{"formula": "m-HfO₂", "case": "Sc dopant on a Hf site", "xc": "DD-RSH-CAM", "remark": "this charge state isn't settled", "shortest Sc–O bond length, q = +3 [angstrom]": 2.00, "off-centre displacement of the Sc atom at charge +3 [angstrom]": 0.57}